First-principles data

Q: What does scalar-relativistic CCSD(T) give for a single gas-phase pair of neutral V and Ru atoms (lowest-energy state found, zero impact parameter, as a function of c.m. collision energy) (remark: not checked against measurements; a point of its curve is missing; less sure, as one determinant describes the pair poorly)?
A: The r_min at 1 eV is 1.485 Å and the r_min at 3 eV is 1.445 Å.

Task: estimate the scalar-relativistic PBE0 result for a single gas-phase pair of neutral Re and Tl atoms (lowest-energy state found, zero impact parameter, as a function of c.m. collision energy) (remark: not checked against measurements).
Answer: r_min at 300 eV 1.030 Å, r_min at 1000 eV 0.785 Å and r_min at 3000 eV 0.592 Å

Task: estimate the scalar-relativistic MP2 result for a single gas-phase pair of neutral Re and Os atoms (lowest-energy state found, zero impact parameter, as a function of c.m. collision energy) (remark: not checked against measurements; lacks spin-orbit coupling, which matters here; less sure, as one determinant describes the pair poorly; far from CCSD(T), as second order isn't enough).
Answer: r_min at 1 eV 1.675 Å and r_min at 3 eV 1.642 Å

Q: What does scalar-relativistic CCSD(T) give for an isolated pair of neutral Fe and Zr atoms (lowest electronic state found, head-on collision, by centre-of-mass energy) (remark: not checked against measurements; a point of its curve is missing; less sure, as one determinant describes the pair poorly)?
A: The r_min at 3 eV is 1.475 Å and the r_min at 10 eV is 1.357 Å.